BaCuSi(110) surface in C2/m, monoclinic | r²SCAN | surface energy σ: 0.60 J/m²
MoZn4In7Sn4P15Cl in P1, (100) surface | r²SCAN | surface energy σ: 0.67 J/m²
LiCu2TaSe4 in P-42m, (001) surface | r²SCAN | surface energy σ: 0.26 J/m²
CsNO3(01-12) surface in R3m, rhombohedral | r²SCAN (remark: perhaps lowered by a distortion) | surface energy σ: 0.19 J/m²